Simulation summary

At the an optimally tuned hybrid (PBE-based, with a spin-orbit correction) level, orthorhombic O3SrZr (space group Pnma) shows a computed energy difference ΔE_g between the smallest direct and fundamental band gaps using the optimally tuned (OT) hybrid of 0.03 eV.
At the an optimally tuned hybrid (PBE-based, with a spin-orbit correction) level, GaPSZn (space group R3m) shows a computed energy difference ΔE_g between the smallest direct and fundamental band gaps using the optimally tuned (OT) hybrid of 0.04 eV.
At the an optimally tuned hybrid (PBE-based) level, wurtzite BeO shows a computed energy difference ΔE_g between the smallest direct and fundamental band gaps using the optimally tuned (OT) hybrid of 0.00 eV, an optimally tuned α_SR of 36.6 % and a spread of the WF selected for tuning of 0.82 Å².
At the an optimally tuned hybrid (PBE-based, with a spin-orbit correction) level, AgAlSeTe (space group I2_12_12_1) shows a computed energy difference ΔE_g between the smallest direct and fundamental band gaps using the optimally tuned (OT) hybrid of 0.00 eV.